Ca2MgSi2O7 (P-421m)
functional: DFT (r2SCAN)
remark: signs depend on the cell's orientation
r41 Pockels coefficient: 0.06 pm/V
r63 Pockels coefficient: 0.02 pm/V